Simulation summary

We ran r2SCAN with HSE06 band edges on O-site F in KScO2 (space group R-3m) (remark: further charges may be stable) and found that its unpaired-electron count n_unp at a net charge of +1 is 0.00 and its unpaired-electron count n_unp at a net charge of 0 is 1. When a Si vacancy in Ga2SiSe (space group I-42d) is calculated with r2SCAN with HSE06 band edges (remark: further charges may be stable), the unpaired-electron count n_unp at a net charge of +2 is 0.00, the unpaired-electron count n_unp at a net charge of +1 is 1, the unpaired-electron count n_unp at a net charge of 0 is 0.00, the unpaired-electron count n_unp at a net charge of -1 is 1 and the unpaired-electron count n_unp at a net charge of -2 is 0.00. We ran r2SCAN with HSE06 band edges on In vacancy in AgCuIn2S4 (space group I-42m) and found that its unpaired-electron count n_unp at a net charge of +2 is 1, its unpaired-electron count n_unp at a net charge of +1 is 0.00, its unpaired-electron count n_unp at a net charge of -1 is 2 and its unpaired-electron count n_unp at a net charge of -3 is 0.00. When interstitial Sb in Cu3SbSe3 (space group Pnma) is calculated with r2SCAN with HSE06 band edges (remark: further charges may be stable), the unpaired-electron count n_unp at a net charge of +3 is 0.00, the unpaired-electron count n_unp at a net charge of +1 is 0.00, the unpaired-electron count n_unp at a net charge of 0 is 1 and the unpaired-electron count n_unp at a net charge of -1 is 0.00. We ran r2SCAN with HSE06 band edges on Si on B's site in Pb2B2O5 (space group P1) (site 1a at 0.2 0.35 0.01) (remark: further charges may be stable) and found that its unpaired-electron count n_unp at a net charge of +1 is 0.00 and its unpaired-electron count n_unp at a net charge of 0 is 1. When C-site Sn in Si2(CN2)N2 (space group Aea2) is calculated with r2SCAN with HSE06 band edges (remark: further charges may be stable), the unpaired-electron count n_unp at a net charge of +2 is 0.00, the unpaired-electron count n_unp at a net charge of +1 is 1, the unpaired-electron count n_unp at a net charge of 0 is 0.00, the unpaired-electron count n_unp at a net charge of -1 is 1 and the unpaired-electron count n_unp at a net charge of -2 is 0.00. We ran r2SCAN with HSE06 band edges on an interstitial H atom in Sr2MgTeO6 (space group C2/m) (remark: further charges may be stable) and found that its unpaired-electron count n_unp at a net charge of +1 is 0.00 and its unpaired-electron count n_unp at a net charge of 0 is 1. We ran r2SCAN with HSE06 band edges on a Pt vacancy in pyrite-type platinum diphosphide (remark: further charges may be stable) and found that its unpaired-electron count n_unp at a net charge of -3 is 1 and its unpaired-electron count n_unp at a net charge of -4 is 0.00. We ran r2SCAN+rVV10 with HSE06 band edges on vanadium-site Co in alpha-divanadium pentoxide and found that its unpaired-electron count n_unp at a net charge of +4 is 4, its unpaired-electron count n_unp at a net charge of 0 is 2 and its unpaired-electron count n_unp at a net charge of -2 is 4. We ran r2SCAN with HSE06 band edges on O-site Cl in SrBi6O4(PO4)4 (space group P-1) (site 2i at 0.32 0.91 0.9) and found that its unpaired-electron count n_unp at a net charge of +1 is 0.00, its unpaired-electron count n_unp at a net charge of 0 is 1 and its unpaired-electron count n_unp at a net charge of -1 is 0.00. When a S vacancy in 15R-zinc monosulfide (site 3a at 0 0 0.58) is calculated with r2SCAN with HSE06 band edges, the unpaired-electron count n_unp at a net charge of +2 is 0.00, the unpaired-electron count n_unp at a net charge of 0 is 0.00, the unpaired-electron count n_unp at a net charge of -1 is 1 and the unpaired-electron count n_unp at a net charge of -2 is 0.00. We ran r2SCAN with HSE06 band edges on Hf-site vanadium in Hf3GeO8 (space group I-42m) (site 4d at 0 0.5 0.25) and found that its unpaired-electron count n_unp at a net charge of +1 is 0.00, its unpaired-electron count n_unp at a net charge of 0 is 1, its unpaired-electron count n_unp at a net charge of -1 is 2, its unpaired-electron count n_unp at a net charge of -2 is 3 and its unpaired-electron count n_unp at a net charge of -3 is 2. When a S-on-Zn antisite defect in Dy2ZnS4 (space group Pnma) is calculated with r2SCAN with HSE06 band edges, the unpaired-electron count n_unp at a net charge of +2 is 0.00, the unpaired-electron count n_unp at a net charge of +1 is 1, the unpaired-electron count n_unp at a net charge of 0 is 0.00, the unpaired-electron count n_unp at a net charge of -1 is 1 and the unpaired-electron count n_unp at a net charge of -2 is 0.00. We ran r2SCAN+rVV10 with HSE06 band edges on Sn-site In in α-stannous selenide (remark: further charges may be stable) and found that its unpaired-electron count n_unp at a net charge of 0 is 1 and its unpaired-electron count n_unp at a net charge of -1 is 0.00. When Al-site Mg in sapphire (aluminum(III) oxide) is calculated with r2SCAN with HSE06 band edges (remark: further charges may be stable), the unpaired-electron count n_unp at a net charge of 0 is 1 and the unpaired-electron count n_unp at a net charge of -1 is 0.00. We ran r2SCAN with HSE06 band edges on a N interstitial in Mg2AsN3 (space group Cmc21) (remark: further charges may be stable) and found that its unpaired-electron count n_unp at a net charge of +3 is 0.00, its unpaired-electron count n_unp at a net charge of +2 is 1, its unpaired-electron count n_unp at a net charge of +1 is 0.00, its unpaired-electron count n_unp at a net charge of 0 is 1 and its unpaired-electron count n_unp at a net charge of -1 is 0.00.